Q: What does the study of a defect (r2SCAN+rVV10, against HSE06's band edges) give for an interstitial H atom in tetragonal ordered Cd0.75Zn0.25Te (I-42m, tetragonal)?
A: The defect formation energy at mid-gap under the most favorable growth conditions is 1.95 eV.

Q: What does r2SCAN+U, harmonic give for monoclinic VSbO5 (C2/c, monoclinic)?
A: The lowest ω_opt(Γ) (r2SCAN+U, < 0 if imaginary) is 27 cm^-1, the highest Γ-point phonon frequency without LO-TO splitting (r2SCAN+U) is 961 cm^-1, the lowest vibrational frequency among modes that double the unit cell (r2SCAN with Hubbard U, negative for an unstable mode) is 46 cm^-1, the frequency of the most unstable phonon mode from r²SCAN+U (negative, or 0 if all modes are stable) is 0 cm^-1, the maximum phonon frequency ω_max calculated with r²SCAN+U is 1003 cm^-1 and the average vibrational frequency from r2SCAN with a Hubbard U correction is 416 cm^-1.

Q: What does r²SCAN give for monoclinic Y2ZnF8 (P21/c, monoclinic)?
A: The hole self-trapping energy is 1.68 eV and the STH level depth is 3.58 eV.

Task: estimate the GGA-PBEsol result for the orthorhombic CaNiSi(101) surface (Pnma, orthorhombic) (spin-restricted).
Answer: E_surf 0.73 J/m²

Q: What does r²SCAN give for Ca2Pd3Ag14 (R-3m)?
A: The V/N is 19.0 Å³ per atom.

Q: What does RPA, on RPBE's structures give for the hexagonal RhZnAl2(0001) surface (P63mc, hexagonal) (sites: 2)?
A: The adsorption energy of CO in the random phase approximation is -0.25 eV.

Q: What does r²SCAN give for tetragonal Ba2Ag5Ga3 (P-4m2, tetragonal)?
A: The calculated band gap is 0.00 eV.

Task: estimate the r2SCAN+rVV10 result for monoclinic Pb2Ac2O7 (P21, monoclinic).
Answer: shear modulus μ 47 GPa and E-modulus 125 GPa

Q: What does HSE give for monoclinic LiCdAlTe3 (Cm, monoclinic)?
A: The calculated band gap is 2.17 eV.

Q: What does HSE06+D3 give for Rb2(NO2)Br (Pbca)?
A: The V/N is 26.6 Å³ per atom.

Q: What does r²SCAN give for Be2GeSiN4 (Pmn21) (remark: no self-trapped carrier was found)?
A: The hole self-trapping energy is 0.00 eV.

Task: estimate the r²SCAN result for rhombohedral Na2W3S4 (R-3, rhombohedral).
Answer: bulk modulus B_0 58 GPa

Q: What does r²SCAN give for rhombohedral AcHfN2 (R-3m, rhombohedral)?
A: The mass per unit volume is 11.83 g/cm3, the cohesive energy (E_coh) is 6.42 eV/atom and the DOS(E_F) is 0.261 per eV per atom.

Task: estimate the r²SCAN result for gamma-CuTi-type TiAg.
Answer: magnetization M 0.00 μ_B/atom

Q: What does r²SCAN give for Na3Li12MgTiV15O48 (P1) (no spin)?
A: The V/N is 12.2 Å³ per atom.

Task: estimate the HSEsol result for triclinic BiSbClF7 (P-1, triclinic).
Answer: magnetization M 0.00 μ_B/atom

Q: What does r²SCAN give for Zr6MnBi2 (P-62m)?
A: The mass per unit volume is 8.30 g/cm3, the formation energy ΔE_cp relative to the most competing phases is -25 meV/atom, the cohesive energy (E_coh) is 5.00 eV/atom and the DOS(E_F) is 0.55 per eV per atom.

Task: estimate the r²SCAN result for trigonal InAl2F9 (P321, trigonal).
Answer: V/N 12.2 Å³ per atom

Q: What does r²SCAN give for orthorhombic Mg3V2O8 (Cmce, orthorhombic)?
A: The V/N is 11.0 Å³ per atom.

Q: What does r²SCAN give for orthorhombic TiVO4 (Cmmm, orthorhombic)?
A: The Wulff-shape surface energy Σγ_hkl A_hkl/ΣA_hkl is 0.44 J/m², the largest {hkl} Wulff area fraction is 48 %, the flatness of the crystal's equilibrium form is 1.32, the elongation of the equilibrium morphology is 3.02, the sphericity of the Wulff shape is 0.72 and the formation energy of a 5 nm nanoparticle is -2.893 eV/atom.

Q: What does HSE give for KGaS2 (C2/c)?
A: The calculated smallest direct band-gap energy E_g,dir is 3.78 eV, the calculated band gap including spin-orbit coupling is 3.78 eV, the mass per unit volume is 2.84 g/cm3 and the formation energy ΔE_cp relative to the most competing phases is -126 meV/atom.

Task: estimate the r²SCAN result for cubic ScHfFe4 (F-43m, cubic).
Answer: magnetization M 1.17 μ_B/atom

Task: estimate the r2SCAN+U result for A-site-ordered perovskite SrCu3Ti4O12.
Answer: E_form -2.58 eV/atom

Task: estimate the r²SCAN result for the orthorhombic La3GaN(001) surface (Imma, orthorhombic) (remark: perhaps lowered by a distortion).
Answer: E_surf 0.91 J/m²